DFT results

HSE06 on r²SCAN geometries gives an O atom (bonded to 1 In and 2 Ga; 2.29 Å from the defect) at an O vacancy (charge 0; the missing O was bonded to 1 In and 3 Ga; nearest metals In at 1.8 Å, Ga at 1.9 Å, Ga at 2.3 Å, Ga at 2.3 Å and Ga at 3.2 Å) in indium gallium oxide (amorphous, 1 In per 2 Ga) (remark: such values missed their lab check; a learned potential made the glass) an electric quadrupole coupling constant C_Q of the O-17 nucleus of -3.65 MHz. HSE06 on r²SCAN geometries predicts that an O atom (bonded to 2 In, 1 Ga and 1 Zn at 1.87 to 2.22 Å) in amorphous InGaZnO4 with a low mass density of 4.75 g cm⁻³ (defect-free, quenched sample 4) (remark: such values missed their lab check; a learned potential made the glass) has an electric quadrupole coupling constant C_Q of the O-17 nucleus of -2.35 MHz.